First-principles data

## largely disordered LuTi–Al2O3 interface, with 2 interfacial O atoms per nm²
DFT (r2SCAN) results
remark: a learned potential made the glass
work function Φ of the detached electrode: 3.277 eV
unrelaxed W_ad: 4.534 J m-2